Q: What does r²SCAN+rVV10 on rev-vdW-DF2 geometries give for an ordered monolayer of the sulfonic acid C8H18O3S (R-SO3H → RSO3* + H*, R = octyl, H* on a surface anion) on bare rutile SnO2(110) (remark: this kind of calculation missed its lab check; sensitive to the slab's thickness; at one density or more, not every molecule is bonded to the surface)?
A: The optimal packing density among 2.33, 3.11 and 4.66 (lowest energy per molecule) is 2.33 molecules/nm².

Q: What does optB88-vdW on rev-vdW-DF2 geometries give for an ordered monolayer of the sulfonic acid C6H6O3S (R-SO3H → RSO3* + H*, R = phenyl, H* on a surface anion) on uncoated GaN(10-10) substrate (remark: this kind of calculation missed its lab check)?
A: The optimal packing density among 2.43, 3.04 and 4.06 (lowest energy per molecule) is 3.04 molecules/nm².

Task: estimate the BEEF-vdW on rev-vdW-DF2 geometries result for an ordered monolayer of the thiol C7H8S (R-SH → RS* + ½ H2, R = benzyl) on pristine Ir(111) (remark: this kind of calculation missed its lab check).
Answer: optimal packing density among 3.93, 4.49 and 5.24 (lowest energy per molecule) 3.93 molecules/nm²

Task: estimate the BEEF-vdW on rev-vdW-DF2 geometries result for an ordered monolayer of the carboxylic acid C7H5F9O2 (R-COOH → RCOO* + ½ H2, R = 1H,1H,2H,2H-perfluorohexyl) on pristine Al(111) (remark: this kind of calculation missed its lab check).
Answer: optimal packing density among 2.42, 2.9 and 3.63 (lowest energy per molecule) 3.63 molecules/nm²